Computed values

Task: estimate the harmonic transition-state theory on r2SCAN+rVV10//rev-vdW-DF2 result for CH3CHCH* → CH3CHC* + H* on the Al-terminated Al3Ti(110) surface (remark: the same calculation in rev-vdW-DF2 missed its lab check on barriers).
Answer: log10(k_f/s⁻¹) at 200 °C 9.6, log10(k_f/s⁻¹) at 300 °C 10.2, log10(k_f/s⁻¹) at 400 °C 10.7 and log10(k_rev/s⁻¹) at 300 °C, per site at unit coverages 10.8

Q: What does r2SCAN+rVV10 give for CF3COOH adsorbate on TiN(111) capped with a saturated NH layer in place of the next N layer (not dissociated, surface concentration 1.08E14 cm-2) (remark: an idealized termination)?
A: The adsorbate net charge from Bader analysis is -0.09 e and the ΔWF on adsorption is 1.18 eV.

Task: estimate the optB88-vdW//rev-vdW-DF2 result for the reaction Cu(cyclo[CCH2CH2CHCHCH2CH2CH])(hfac)* → Cu(hfac)* + cyclo[CCH2CH2CHCHCH2CH2CH]* on Al-terminated θ-CuAl2(001) (hfac: hexafluoroacetylacetonate) (remark: the same calculation in rev-vdW-DF2 missed its lab check; the surface itself rearranges; the saddle has no imaginary mode on a rigid slab).
Answer: reaction barrier measured from the adsorbed reactant 1.01 eV

Task: estimate the r²SCAN result for a Si dangling bond (backed by three Si, a centre of the Pb family) near the interface of HfO2/SiO2 on a Si(110) substrate (0.9 Å into the Si from interface 4, the lower (110) face of Si against SiO2, Fermi level at the VBM of Si, against H2 molecules) (remark: one site in one model; not checked against measurements).
Answer: formation energy of the charge state +1 defect from the hydrogen-passivated site 1.11 eV, formation energy of the charge state 0 defect from the hydrogen-passivated site 1.05 eV and formation energy of the charge state -1 defect from the hydrogen-passivated site 1.81 eV

Task: estimate the RPBE//rev-vdW-DF2 result for PF3 on CN-precovered Rh(111) (2.0 CN/nm²) (supercell area of 1.01 nm²) (remark: the same calculation in rev-vdW-DF2 missed its lab check on clean surfaces).
Answer: adsorbate binding energy (negative = attractive) -1.13 eV and ΔΔE_ads vs. clean surface (positive = weaker binding) 0.07 eV

Q: What does transition-state theory on ωB97M-V//r2SCAN+rVV10 give for the reaction Zr(NMe2)4 → ZrC8H24N4(H)* (in which the surface's O-H bond parts, with what it took from the surface in brackets; Zr(NMe2)4 = tetrakis(dimethylamido)zirconium) on a-HfO2 (6.7 OH/nm²) (surface cell area 1.19 nm², p = 10 Pa) (remark: r2SCAN+rVV10 missed its lab check on sticking probabilities; from a constrained structure, not a true saddle; one patch of a glass that a learned potential made; the product can fall back, so it assumes a further step that takes 1 s; with estimated vibrations)?
A: The log10 of the net turnover frequency in s⁻¹ at 150 °C, neglecting competing reactions is 4.2, the log10 of the net turnover frequency in s⁻¹ at 250 °C, neglecting competing reactions is 4.1, the log10 of the net turnover frequency in s⁻¹ at 350 °C, neglecting competing reactions is 3.6 and the log10 of the net turnover frequency in s⁻¹ at 450 °C, neglecting competing reactions is 0.4.

Task: estimate the rev-vdW-DF2 result for the band of the rock of CH3 bonded to C (mixed with the rock of CH3 bonded to N; rock of CH2 bonded to C and N; the highest in wavenumber of 4 such; 2 modes per cell) at the reacting site after the step Hf(NEtMe)4 → Hf(NEtMe)3* + NEtMe* on bare β-Si3N4(0001) (1.5 nm² cell) (remark: such values missed their lab check in r2SCAN+rVV10; the product may have lower forms).
Answer: intensity-weighted average harmonic wavenumber 1184 cm^-1

Task: estimate the vdW-DF2 result for GaEt3 adsorbed on bare Pt(111) (not dissociated, surface concentration 0.94E14 cm-2) (remark: the same calculation in r2SCAN+rVV10 missed its lab check; at best metastable, as a reacted form is lower in r2SCAN+rVV10).
Answer: electronic adsorption energy ΔE_ads, exothermic negative -0.89 eV

Task: estimate the HISS result for interstitial F in amorphous InGaZnO4 (cooled at 3 K/ps) (at a site where it rests at charge -1 as a fluoride ion, with F bonded to Zn at 2.01 Å, In at 2.10 Å, Zn at 2.44 Å, Fermi level at the conduction band minimum, against ½F2) (remark: a learned potential made the glass; not checked against measurements; one site in one model).
Answer: defect formation energy, q = -1 -3.90 eV

Task: estimate the GGA-PBEsol result for tetragonal (P42/nmc) ZrO2 with Al on 6.25% of the cation sites, compensating vacancies on 1.56% of the O sites and uncompensated vacancies on 1.56% of the O sites (stress-free, one quasi-random Zr30Al2O62 cell) (remark: not checked against measurements).
Answer: mean electronic dielectric constant 5.73

Task: estimate the ωB97M-V//ωB97X-D3(BJ) result for the homogeneous gas-phase protolytic reaction between CrO2Cl2 and HCOOH producing CrO2(HCOO)Cl and HCl.
Answer: κ_Eck at 100 °C for the highest-lying TS 1, κ_Eck at 200 °C for the highest-lying TS 1, κ_Eck at 300 °C for the highest-lying TS 1 and κ_Eck at 400 °C for the highest-lying TS 1

Q: What does r²SCAN give for an O atom (of a hydroxyl; neighbours In at 2.14 Å (which has 5 O), In at 2.25 Å (6 O); H at 0.989 Å; 0.99 Å from the defect) at interstitial H (charge +1; as a hydroxyl; nearest metals In at 2.7 Å, In at 2.7 Å, In at 2.8 Å, In at 3.1 Å and In at 3.3 Å) in amorphous form of In2O3 (remark: such values missed their lab check; a learned potential made the glass; includes a lasting rearrangement of the glass)?
A: The NQCC C_Q for ¹⁷O is -5.05 MHz and the asymmetry η_Q of the quadrupole coupling tensor is 0.70.

Q: What does LAK on r2SCAN geometries give for an O atom (bonded to 1 In, 1 Ga and 2 Zn; 3.41 Å from the defect) at an O vacancy holding one H (charge +1; as H on metal; the missing O was bonded to 1 In, 1 Ga and 1 Zn; nearest metals In at 1.8 Å, Zn at 2.5 Å, Ga at 2.6 Å, In at 3.2 Å and Zn at 3.4 Å) in amorphous InGaZnO_x (In/Ga/Zn molar ratio 1/1/4) (remark: such values missed their lab check; a learned potential made the glass)?
A: The NQCC C_Q for ¹⁷O is -2.75 MHz.

Q: What does ωB97M-V//ωB97X-D3(BJ) give for the gas-phase dissociative electron attachment e⁻ + ClO3F → ClO2F⁻ (much stretched) + O (remark: not checked against measurements)?
A: The reaction threshold energy from thermochemistry at 0 K is -0.18 eV.

Q: What does LAK on r2SCAN geometries give for an O atom (bonded to 4 In; 3.82 Å from the defect) at interstitial H (charge -1; as a hydroxyl; nearest metals In at 2.5 Å, Ga at 2.5 Å, In at 2.6 Å, In at 2.6 Å and In at 2.9 Å) in amorphous indium-gallium oxide (2:1 In:Ga) (remark: such values missed their lab check; a learned potential made the glass; it may ionize in a larger cell; metals trap two of the electrons, and in HSE06 such forms are almost never as stable as charge +1; includes a lasting rearrangement of the glass)?
A: The NQCC C_Q for ¹⁷O is 2.63 MHz.

Q: What does transition-state theory on optB88-vdW//r2SCAN+rVV10 give for MoCl5 adsorbed on a full inhibitor layer of bis(dimethylamino)dimethylsilane (bound by SiMe2(NMe2)2 + H* → SiC4H12N* + C2H7N; 2.3 per nm²), less one molecule per cell, on hydroxylated monoclinic ZrO2(-111), with 4.5 bridging OH per nm² (1.33 nm² cell) (remark: not checked against measurements; with estimated vibrations)?
A: The Arrhenius desorption activation energy of the intact molecule at 400 °C is 3.23 eV, the base-10 logarithm of the rate constant for desorption of the intact molecule in s⁻¹ at 250 °C is -13.4, the base-10 logarithm of the rate constant for desorption of the intact molecule in s⁻¹ at 400 °C is -6.5 and the base-10 logarithm of the rate constant for desorption of the intact molecule in s⁻¹ at 550 °C is -2.1.

Q: What does harmonic transition-state theory on optB88-vdW//rev-vdW-DF2 give for the elementary step Al(C2H5)F2* → Al(C2H5)F* + F* at the Al/Co-terminated (110) surface of CoAl (remark: the same calculation in rev-vdW-DF2 missed its lab check on barriers)?
A: The log10(k_f/s⁻¹) at 200 °C is 6.5, the log10(k_f/s⁻¹) at 300 °C is 7.6, the log10(k_f/s⁻¹) at 400 °C is 8.5, the log10(k_rev/s⁻¹) at 300 °C, per site at unit coverages is 12.0 and the log10 of the reactive sticking coefficient at 300 °C is 0.0.

Task: estimate the TASK result for oxygen vacancy with incorporated nitrogen near the interface between amorphous Al2O3 and the amorphous InGaZnO4 beneath it (1.2 Å into the a-Al2O3 from interface 1) (remark: one site in one model; a metastable level in HSE06; the glass itself may hold the carrier; includes a wider rearrangement of the stack; the same calculation in HSE06 missed its lab check).
Answer: Fermi level above the amorphous InGaZnO4 VBM at which charge states +3 and +2 have equal formation energy 0.51 eV and Fermi level above the amorphous InGaZnO4 VBM at which charge states +2 and +1 have equal formation energy 2.23 eV

Q: What does optB88-vdW//rev-vdW-DF2 give for the elementary step C2H6* + * → C2H5* + H* on Ru(0001) (remark: the same calculation in rev-vdW-DF2 missed its lab check)?
A: The reaction barrier measured from the adsorbed reactant is 0.70 eV and the energy of the activated complex relative to the reactant in the gas phase is 0.38 eV.

Q: What does a collision-limit estimate on ωB97M-V//PBE0-D3(BJ) give for the gas-phase reaction SiCl3(OH) → SiCl2(OH) + Cl (remark: not checked against measurements)?
A: The upper-limit estimate of log10(k_∞ / s⁻¹) at T = 200 °C is -34.8, the upper-limit estimate of log10(k_∞ / s⁻¹) at T = 300 °C is -25.7 and the upper-limit estimate of log10(k_∞ / s⁻¹) at T = 400 °C is -19.3.

Q: What does r2SCAN-D4/SMD//B3LYP-D4 give for the aqueous etch step in which HF breaks the Si-O bond of the Hf-silicate cluster Si(OH)3-OHf(OH)3 (extra explicit waters: 3, etchant: 1 M, mechanism: associative, path: alternative to the lowest found) (remark: this method missed its lab check; the metal has fewer neighbors than in many solids, so may react far more easily than its film; the metal may hold too few waters; forms with a further bridge, which can be much lower, were left out)?
A: The Gibbs free energy barrier at 25 °C (largest rise from the reactants or any preceding minimum) is 66.5 kJ mol⁻¹.

Task: estimate the PBE0-D4//rev-vdW-DF2 result for the formation of WCl5(g) from 1/2 W2Cl10(s) (hypothetical P-1 molecular crystal with the packing of its Mo counterpart, primitive cell with Z = 1) (remark: the same calculation in rev-vdW-DF2 missed its lab check on differences between like compounds; the crystal's electronic state is unsure).
Answer: static energy of sublimation ΔE_sub, phonons and molecular vibrations excluded 103.7 kJ mol⁻¹ and enthalpy of sublimation at 298 K 98.8 kJ mol⁻¹

Q: What does HSE give for O at an interstitial site in amorphous In-Ga-Zn oxide (In:Ga:Zn = 2:1:3 at. ratio) (at a site where it rests at charge 0 as a peroxide ion, with O bonded to Zn at 2.14 Å, In at 2.27 Å, In at 2.34 Å, and O bonded to Zn at 2.06 Å, Zn at 2.07 Å, Ga at 2.23 Å) (remark: a learned potential made the glass; not checked against measurements, and a related check on crystals missed; one site in one model; includes a lasting rearrangement of the glass)?
A: The trap level E_t − E_v (2-/0) is 2.07 eV.

Task: estimate the HISS result for O vacancy near the amorphous HfO2/amorphous InGaZn4O7 interface (6.6 Å into the amorphous InGaZn4O7 from interface 2, total charge +1, reaction: H in the O vacancy → the vacancy + H on a nearby anion) (remark: one path at one site in one model; an end point may not be fully relaxed; the path dips below its start; the products have a lower arrangement; not checked against measurements).
Answer: reaction energy ΔE_r (E_FS − E_IS) 0.37 eV